First-principles data

Crystal  Space group  Theory  Result  lab value
La3SnO  C2/m  r2SCAN+rVV10  states at the Fermi level 0.59 per eV per atom  -
Fe4Co8Ga3Si  R-3m  r2SCAN meta-GGA  states at the Fermi level per eV per atom of its element (Fe 3d) 0.10; states at the Fermi level per eV per atom of its element (Co 3d) 0.24; states at the Fermi level per eV per atom of its element (Ga 4s) 0.031; states at the Fermi level per eV per atom of its element (Ga 4p) 0.19; states at the Fermi level per eV per atom of its element (Si 3p) 0.20  -
Pd2Au2Zn  C2/m  r2SCAN meta-GGA  nearest neighbours (Pd–Zn) 2.73 Å; nearest neighbours (Au–Zn) 2.77 Å; nearest neighbours (Au–Au) 2.80 Å  -
Ba$_{2}$Mg$_{3}$AuSn$_{4}$ intermetallic  P-4m2  r2SCAN meta-GGA  states at the Fermi level 0.32 per eV per atom  -
Ta$_{9}$Nb$_{2}$ intermetallic  C2/m  r2SCAN meta-GGA  absorption of a small sphere in water (400 to 700 nm) 18 μm²/μm³; absorption of a small sphere in water (700 to 1350 nm) 3.7 μm²/μm³  -
RbIn$_{2}$NpI$_{6}$ (rubidium indium neptunium iodide)  R3  r2SCAN+rVV10  electron density of states mass 17 m_e; effective density of conduction states at 300 K 1.7e+21 per cm³; distance to the next conduction band of its spin 0.05 eV; distance to the conduction bottom of the other spin 0.78 eV; hole mass 0.94 m_e; hole density of states mass 0.54 m_e  -
NbBO4  I41/amd  r2SCAN meta-GGA  electrons per atom (filled shells, Nb 4d) 2.5; band centre from the valence band top (filled shells, Nb 4d) -4.33 eV; electrons per atom (filled shells, B 2p) 0.9; band centre from the valence band top (filled shells, B 2p) -5.51 eV; electrons per atom (filled shells, O 2p) 4.9; band centre from the valence band top (filled shells, O 2p) -3.21 eV  -
γ-Y$_{2}$Si$_{2}$O$_{7}$  -  r2SCAN meta-GGA  bulk modulus 143 GPa  bulk modulus = 112 GPa (γ, ceramic)